| crystal | symmetry | functional | remark | magnetization M [μB/atom] |
|---|---|---|---|---|
| orthorhombic Au4Rh4Mn5Si | Cmmm | DFT-r2SCAN | the magnetic order is undecided | 0.00 |